{"formula": "Al₂Ga₂N₇Sc₃", "sg": "R3m", "xc": "HSE06 hybrid DFT", "theoretical E_g [eV]": 1.81}
{"formula": "rock-salt CeN", "case": "+1% biaxial strain parallel to (111)", "xc": "LAK", "theoretical E_g [eV]": 0.00, "measured": "unstrained CeN (Fm-3m): band gap = 0 eV (a metal, no gap)"}
{"formula": "Au₃Te₄V", "sg": "P-42m", "xc": "HSE06 hybrid DFT", "theoretical E_g [eV]": 0.00}
{"formula": "Br₃C₂N", "sg": "Cmc2₁", "case": "under 3 GPa pressure", "xc": "HSE06+D3", "theoretical E_g [eV]": 3.80}
{"formula": "γ-Ge₄O₉Pb", "xc": "GW (G0W0@r2SCAN)", "theoretical E_g [eV]": 5.47}
{"formula": "Pb₇SnTe₈", "sg": "Fm-3m", "xc": "HSE06 hybrid DFT", "theoretical E_g [eV]": 0.78}
{"formula": "O₃Sr₂Zn", "sg": "P-3m1", "case": "constrained to the Ca₂ZnO₃ lattice", "xc": "sX-LDA", "theoretical E_g [eV]": 4.48}
{"formula": "CrRuFe2P4", "sg": "Pm", "xc": "HSE06 hybrid DFT", "theoretical E_g [eV]": 0.00}
{"formula": "C₁₄H₄Se₁₂", "sg": "P-1", "case": "constrained to the C₁₄H₄S₁₂ lattice", "xc": "HSE06+D3(BJ)", "theoretical E_g [eV]": 1.28}
{"formula": "Li₃N", "sg": "P6/mmm", "xc": "GW (G0W0@PBE)", "theoretical E_g [eV]": 1.77, "measured": "band gap = 2.2 eV (300 K)"}
{"formula": "Pb₃S₄Se₂Sn₃", "sg": "P3m1", "xc": "DFT-LDA", "remark": "doubtful: the cells may differ in a second way, such as a distortion that only some of them made, so their differences needn't come from the stated change", "theoretical E_g [eV]": 0.22}
{"formula": "Co₃La₂MnP₄", "sg": "P-4m2", "xc": "PBEsol+DMFT", "theoretical E_g [eV]": 0.00}
{"formula": "VFeAs2", "sg": "Pmc21", "case": "spins up-down-up-down", "xc": "HSE06 hybrid DFT", "theoretical E_g [eV]": 0.00}
{"formula": "FI₂La", "sg": "R3m", "xc": "HSE06+D3", "theoretical E_g [eV]": 3.77}
{"formula": "AgGaTe₂", "sg": "Amm2", "case": "uniaxial [010] strain of -2.4%", "xc": "DFT (PBEsol)", "theoretical E_g [eV]": 0.00, "measured": "unstrained AgGaTe2 (chalcopyrite, I-42d): band gap = 1.32 eV (direct)"}
{"formula": "tetragonal scheelite BiO₄V", "xc": "SCAN", "theoretical E_g [eV]": 2.48}
{"formula": "Mo₂Si", "sg": "P-31m", "case": "+0.75% biaxial strain parallel to (0001)", "xc": "r2SCAN meta-GGA", "theoretical E_g [eV]": 0.00}
{"formula": "CoSi₂Zr₂", "sg": "C2/m", "case": "+1.5% strain along the [001] axis, no transverse cell relaxation", "xc": "DFT (PBEsol)", "theoretical E_g [eV]": 0.00}
{"formula": "VCr2AlB4", "sg": "Pmmm", "xc": "DFT-LDA", "theoretical E_g [eV]": 0.00}
{"formula": "MnNi₇", "sg": "Im-3m", "case": "constrained to the MnFe₇ lattice", "xc": "AM05", "theoretical E_g [eV]": 0.00}
{"formula": "AgCu₂FrS₂", "sg": "C2/m", "case": "C2/m configuration, 33% heteroatomic pairs", "xc": "mBEEF", "theoretical E_g [eV]": 2.17}
{"formula": "Pt5Au", "sg": "Cmmm", "xc": "rVV10", "theoretical E_g [eV]": 0.00}
{"formula": "B19 MoRh", "case": "+2.4% strain along the [100] axis, no transverse cell relaxation", "xc": "vdW-DF-cx", "theoretical E_g [eV]": 0.00, "measured": "unstrained MoRh (phase not stated): band gap = 0 eV (a metal, no gap)"}
{"formula": "O₃Zr", "sg": "Cmcm", "case": "under 4.5 GPa pressure", "xc": "r2SCAN+D3(BJ)", "theoretical E_g [eV]": 3.30}